InAsTe₃ in P2₁/m, No. 11 / Boltzmann equation in r2SCAN+rVV10 / average relative linewidth ⟨Γ/ω⟩ at 300 K from the r2SCAN phonon Boltzmann equation 4.98 %
ReBa₂O₅ in Pnma, No. 62 / r²SCAN / largest atomic magnetic moment 0.32 Bohr magnetons / magnetization 0.00 T / FM stabilisation energy against the most favourable competing order -33 meV per magnetic atom
MgSr₃GeN₄ in Pnna, No. 52 / r²SCAN / enthalpy of formation -0.8 eV/atom
Hf₃Sc₄O₁₂ in P1̄, No. 2 / r²SCAN / ρ_calc 6.83 g/cm^3 / formation energy with respect to competing phases 15 meV per atom / cohesive energy per atom 7.46 eV/atom
CrLi₄Cl₆F in R3m, No. 160 / r2SCAN+U / cell volume per atom 20 Å³/atom
Sn₃Zr₅ in P6₃/mcm, No. 193 / GGA-PBEsol / cell volume per atom 22 Å³/atom
CdZn4Te5 in P3m1 / r²SCAN / a-axis lattice thermal conductivity at 300 K (r2SCAN, phonon BTE) 7.32 W/mK / r2SCAN lattice thermal conductivity κL in the b direction at 300 K from the phonon Boltzmann equation 7.32 W/mK / κph ∥ c (300 K, BTE, r2SCAN) 4.47 W/mK / MFP below which phonons contribute 50% of κ_lat at 300 K (r²SCAN, BTE) 123.3 nm / direction-averaged phonon thermal conductivity of the isotopically pure crystal at 300 K from the Boltzmann transport equation with r2SCAN 6.58 W/mK / four-phonon scattering rate of heat-carrying phonons normalized to their total rate at 300 K (Boltzmann equation, r2SCAN functional) 20.0 %
alpha-moly disilicide / r2SCAN+rVV10 / majority-minus-minority spin polarisation of the current 0.00 % / RMS Fermi velocity vF,rms 6.40 10⁵ m/s / smallest principal plasma frequency 2.17 eV / resistivity–MFP product 58.0 10⁻¹⁶ Ω m² / resistivity × electron MFP, best axis 49.0 10⁻¹⁶ Ω m² / (ρλ)_max (worst axis) 63.9 10⁻¹⁶ Ω m²